We ran PBEsol on HSE06 geometries on Ge on Al's site next to Y on Al's site in wurtzite AlN (P63mc) (charge 0, spin 1/2, about C1 symmetry, nucleus: Al with 4 N at 1.83 to 1.91 Å, 3.19 Å from the atom with the most spin) (remark: this charge is never the stable one; the isotropic part lacks core polarization) and found that its isotropic ²⁷Al hyperfine coupling a is 14.7 MHz and its axial ²⁷Al hyperfine coupling b (A∥ = a + 2b) is 1.25 MHz.